Sr4Zn3Si (space group Pmm2), neutral H interstitial, 32-atom cell, from the pure elements
functional: r²SCAN+rVV10
remark: doubtful: it includes the strain energy of another functional's geometry
E$_{f}$: -0.69 eV

Ge$_{2}$TeS$_{6}$ (space group C2/m, no. 12)
functional: rev-vdW-DF2
mean atomic volume: 21.7 Å³/atom